Computed values

Cd3BeS4 [#215] | PBEsol | bulk modulus B: 69 GPa
CoLaAs [#109] | MACE-MPA-0 (machine-learned potential) | bulk modulus B: 89 GPa